Simulation summary

* ZnIr2Y3Mg3 [P31m]: DFT-r2SCAN length of lattice vector a 7.338 angstrom, unit-cell parameter c 4.045 angstrom